Crystal	Space group	Functional	Result
Hf2CuSi4	Cmcm	DFT (r2SCAN)	mean Bader charge (Hf) 1.48 e; mean Bader charge (Cu) -0.27 e; mean Bader charge (Si) -0.67 e
Sr2Mg3Bi4	Cmce	r²SCAN+rVV10	mean Bader charge (Sr) 1.38 e; mean Bader charge (Mg) 1.49 e; mean Bader charge (Bi) -1.81 e